The Ga_Zr–Cl_O complex in monoclinic ZrO2 (charge +1, spin 1/2, on the O site with 3 Zr at a mean 2.09 Å, about C1 symmetry, nucleus: Zr with 7 O at 2.05 to 2.30 Å, 2.05 Å from the atom with the most spin) was studied in DD-PBE0 on HSE06 geometries (remark: this charge is never the stable one; the isotropic part is numerically unsure by about 3 MHz; the isotropic part lacks core polarization), where its isotropic ⁹¹Zr hyperfine coupling a equals 12.1 MHz.